crystal; symmetry; method; remark; enthalpy of mixing ΔH_mix from the P4/mmm end members IrCo2Al3 and IrCo2Ga3 [meV atom⁻¹]
Ir2Co4AlGa5; I4/mmm, No. 139; hybrid DFT (HSE06); doubtful; 12.67